MgMoRh<sub>6</sub> [P4/mmm]
functional: DFT-r2SCAN
mean Bader basin volume (Mg): 5.0 Å³
mean Bader basin volume (Mo): 12.2 Å³
mean Bader basin volume (Rh): 16.0 Å³

La<sub>6</sub>Mg<sub>2</sub>NO [Fm-3m]
functional: r2SCAN+rVV10
nearest neighbours (La–N): 2.54 Å
nearest neighbours (La–O): 2.59 Å
nearest neighbours (La–Mg): 3.63 Å